Simulation summary

r²SCAN predicts that a (100) thin film of Ta2Al3 (about 9 Å thick) has a WF of 4.26 eV.